Simulation summary

Crystal; Space group; Theory; Formation energy from the elements [eV/atom]
Si₂Ge₃C; Cm; PET-OMAD-S (machine-learned potential); 0.19